cubic AuSr$_{3}$N [Pm$\bar{3}$m] was studied in r²SCAN+rVV10, where its bulk modulus equals 47 GPa.